compound & symmetry & method & density of states within about 0.2 eV of the Fermi level [states/eV per atom] \\
\hline
orthorhombic TiNb$_2$Mo$_3$ & Cmmm & LDA (VWN) & 0.925 \\